First-principles data

- cubic Ta (110)/hexagonal Ti (10$\bar{1}$0) interface: r2SCAN+rVV10 work of separation 4.52 J/m², shortest distance across 2.51 Å, contact potential 0.97 eV